Simulation summary

When Ca2CuAuGa (space group Cm) is calculated with PET-OMat-S (machine-learned potential), the maximum zone-centre phonon frequency ω_max of the modelled cell is 197.3 cm⁻¹ and the energy of mixing ΔE_mix (reference states: Ca2Cu2Ga and Ca2Au2Ga, both in space group Immm) is -7.164 meV atom⁻¹.
We ran DFT (PBEsol) on ZrSnO4 (space group #19) and found that its maximum zone-centre phonon frequency ω_max of the modelled cell is 740.8 cm⁻¹ and its energy of mixing ΔE_mix (reference states: ZrO2 and SnO2, both in space group Pbca) is 16.85 meV atom⁻¹.
We ran PET-OMat-S (machine-learned potential) on W4Nb (space group P-1) and found that its maximum zone-centre phonon frequency ω_max of the modelled cell is 268.7 cm⁻¹.
When MgHfO3 (space group #161) is calculated with DFT (r2SCAN), the maximum zone-centre phonon frequency ω_max of the modelled cell is 762.1 cm⁻¹.
When ordered Hg0.25Mg0.75S0.25Te0.75 (space group #5) (fixed HgMn3STe3 cell) is calculated with DFT (PBEsol), the maximum zone-centre phonon frequency ω_max of the modelled cell is 376.1 cm⁻¹.
When HgTiO3 (space group R-3) is calculated with DFT (r2SCAN), the maximum zone-centre phonon frequency ω_max of the modelled cell is 664.0 cm⁻¹.
We ran MACE-MPA-0 (machine-learned potential) on Sc2FeRu (space group #123) and found that its maximum zone-centre phonon frequency ω_max of the modelled cell is 213.0 cm⁻¹.
We ran DFT (r2SCAN) on Li3Nb3Fe2OsSn3 (space group #44) and found that its maximum zone-centre phonon frequency ω_max of the modelled cell is 468.5 cm⁻¹ and its energy of mixing ΔE_mix (reference states: LiNbFeSn and LiNbOsSn, both in space group F-43m) is 6.871 meV atom⁻¹.